{"formula": "lanthanum orthoantimonate", "sg": "C2/c", "case": "strontium-for-lanthanum substitution (Sr_La), substitution level 1/8", "xc": "HSE06", "substitution energy [eV]": 4.8}
{"formula": "AlAuNiZr", "sg": "P-6m2", "case": "lithium-for-nickel substitution (Li_Ni), substitution level 1/8", "xc": "HSE06", "substitution energy [eV]": 0.9}
{"formula": "rhombohedral perovskite potassium metaniobate", "case": "yttrium-for-niobium substitution (Y_Nb), substitution level 1/7", "xc": "PBEsol", "substitution energy [eV]": 2.9}
{"formula": "CuTe4Ti2", "sg": "I4_1/amd", "case": "silver-for-copper substitution (Ag_Cu), substitution level 1/4", "xc": "PBEsol", "substitution energy [eV]": 0.3}
{"formula": "SbTe", "sg": "P-3m1", "case": "lithium-for-antimony substitution (Li_Sb) (site 2 of 3), substitution level 1/24", "xc": "BEEF-vdW", "remark": "doubtful: it includes the strain energy of another functional's geometry", "substitution energy [eV]": -1.0}
{"formula": "Cd2HgMg2Te5", "sg": "Cm", "case": "iodine-for-tellurium substitution (I_Te) (next to 2 Hg and 2 Mg), substitution level 1/15", "xc": "PBEsol", "substitution energy [eV]": 0.3}
{"formula": "FeIr2Pt", "sg": "I-4m2", "case": "manganese-for-iron substitution (Mn_Fe), substitution level 1/8", "xc": "r2SCAN", "substitution energy [eV]": -0.6}
{"formula": "Al3MgZr12", "sg": "P4/mmm", "case": "tin-for-aluminum substitution (Sn_Al) (site 1 of 2), substitution level 1/6", "xc": "HSE06", "remark": "doubtful: it includes the strain energy of another functional's geometry", "substitution energy [eV]": -0.4}
{"formula": "Pd4AgO8", "sg": "C2/m", "case": "N substituting for O (site 2 of 3), 1 in 16", "xc": "PBEsol", "substitution energy [eV]": 1.7}
{"formula": "CSeY2", "sg": "P6_3/mmc", "case": "arsenic-for-carbon substitution (As_C), substitution level 1/8", "xc": "r²SCAN+D3(BJ)", "substitution energy [eV]": -1.7}
{"formula": "CaYPt4Sn2", "sg": "P-6m2", "case": "Ag substituting for Pt (next to 3 Ca, 4 Pt, 3 Sn and 1 Y), 1 in 16", "xc": "rev-vdW-DF2", "remark": "doubtful: it includes the strain energy of another functional's geometry", "substitution energy [eV]": 0.7}
{"formula": "Ge2O6TiZr", "sg": "R3m", "case": "gallium-for-germanium substitution (Ga_Ge) (site 2 of 2), substitution level 1/6", "xc": "HSE06", "substitution energy [eV]": 0.6}
{"formula": "Au6PdSn", "sg": "P-6m2", "case": "lead-for-tin substitution (Pb_Sn), substitution level 1/6", "xc": "PET-MAD-S 1.6 (machine-learned potential)", "substitution energy [eV]": 0.4}
{"formula": "Cu2HgIn2S5", "sg": "P1", "case": "aluminum-for-indium substitution (Al_In) (site 1 of 2), substitution level 1/8", "xc": "PET-MAD-S 1.6 (machine-learned potential)", "substitution energy [eV]": -1.2}
{"formula": "CaGe2O5", "sg": "P-1", "case": "Ta substituting for Ca, 1 in 4", "xc": "PBEsol", "substitution energy [eV]": 4.6}
{"formula": "FeNNi2Pd", "sg": "P4/mmm", "case": "carbon-for-nitrogen substitution (C_N), substitution level 1/6", "xc": "HSE06", "remark": "doubtful: it includes the strain energy of another functional's geometry", "substitution energy [eV]": 1.0}